Simulation summary

## MoP (space group No. 187), Pd diffusion by exchange with a vacancy, substitutional on the P site, paired with V_P
r²SCAN results
remark: not checked against measurements
binding energy of the solute–vacancy pair (positive values mean binding): 0.06 eV

## wurtzite AlN, Li-on-Al substitution (LiAl), charge 0, spin 1, about Cs symmetry, nucleus: Li with 4 N at 1.90 to 2.29 Å, part of the defect, 2.2 Å from the atom with the most spin
HSE06 results
⁷Li principal hyperfine coupling constant of smallest magnitude: -6.36 MHz
⁷Li principal hyperfine coupling constant of intermediate magnitude: -7.52 MHz
⁷Li principal hyperfine coupling constant of largest magnitude: -11.4 MHz

## Al(CH3COCHCOCH3)Cl2 on the Al-terminated (100) facet of NiAl, acac: acetylacetonate
rev-vdW-DF2 results
remark: an adsorbate has partly split
shortest bond between an Al atom of the adsorbate and an Al atom of the surface: 2.77 angstrom
minimum bond length from adsorbed-species oxygen to surface aluminum: 1.83 angstrom
minimum bond length from adsorbed-species carbon to surface aluminum: 2.12 angstrom
minimum bond length from adsorbed-species chlorine to surface aluminum: 2.24 angstrom
length of the longest C-C bond within the adsorbed species: 1.52 angstrom
longest Al-O bond length in the adsorbate: 1.95 angstrom

## β-Si3N4(0001) with 6.0 NH2 and 6.0 NH per nm², band of the rock of NH2 bonded to Si (one mode per cell) at the reacting site after the step N-HfCl3* + N2H4 → N-HfCl2(NHNH2)* + HCl (earlier: HfCl4 binds at N-H and loses Cl as HCl), 1.5 nm² cell
r2SCAN+rVV10 results
remark: not checked against measurements; the product may have lower forms; less sure, as it couples to atoms that were held
per-cell infrared absorption intensity for light polarized normal to the surface: 0.4 km/mol

## (OH + H)/Ge(100)-(2×1) (one pair per dimer, all OH on one side of the row), O atom (in O2; bonded to O, and to Ge of the surface; one of 2 alike) of reacted O3 (split into O (on Ge) and O2 (on Ge)), adsorbed at an areal density of 0.78/nm²
r2SCAN ΔSCF on r2SCAN+rVV10 geometries results
remark: not checked against measurements; other products may be lower; less sure, as electrons probably drifted into a level that the hole pulls down
BE(O 1s) − BE(O 1s, O bonded to O in O3 gas): -5.59 eV
final-state part of ΔBE(O 1s) vs. O bonded to O in O3(g): -3.64 eV

## tetragonal rutile SnO2, Cr-on-Sn substitution (CrSn), spin magnetic moments of 2 and 3 μB in charge states 0 and -1, respectively
r²SCAN results
remark: such barriers missed their lab check, and real ones can be far lower
Eb,n (classical, CC diagram, q = 0 before capture): 0.02 eV
nonradiative electron capture barrier in the Marcus approximation, charge state 0 before capture: 0.02 eV
classical hole capture barrier at charge -1 from the configuration coordinate diagram: 0.12 eV
hole capture barrier from Marcus theory (initial charge state -1): 0.10 eV

## amorphous indium gallium zinc oxide with an atomic ratio of In:Ga:Zn = 5:1:3, O atom (bonded to 2 In and 1 Ga; 3.39 Å from the defect) at an O vacancy with one H 2.5 Å away (charge -1; as H on metal; the missing O was bonded to 3 In and 1 Zn; the metals nearest to the vacant site are In at 1.6 Å, In at 1.8 Å, Zn at 2.7 Å, In at 2.7 Å and In at 3.3 Å)
r²SCAN results
remark: not checked against measurements; a learned potential made the glass; metals trap two of the electrons, and in HSE06 such forms are almost never as stable as charge +1; without the cell's charged background, about 0.2 eV higher per unit of positive charge; with the core hole its sign may differ
initial-state contribution to the O 1s binding energy shift from the average over O atoms in the defect-free film: -0.29 eV
initial-state contribution to the O 1s binding energy shift, referenced to the same atom with no defect present: -0.18 eV

## clean GaAs(110), etch step *GaCl2 + Cl2(g) → *GaCl2-Cl + Cl (on 1 As), where Cl is shared with Ga (Cl2 splitting its Cl-Cl bond; once the site has reacted with 2 Cl2), cell area 1.35 nm²
transition-state theory on r2SCAN+rVV10 results
remark: not checked against measurements; a barrierless path may exist; a higher saddle may lie on the way; a lower path may exist; the molecule first splits at other atoms; the saddle covers only a later part of the step
lg(k/s⁻¹) for surmounting the energy barrier from the path's initial geometry at 25 °C: 7.8
lg(k/s⁻¹) for surmounting the energy barrier from the path's initial geometry at 250 °C: 9.9
lg(k/s⁻¹) for surmounting the energy barrier from the path's initial geometry at 600 °C: 11.0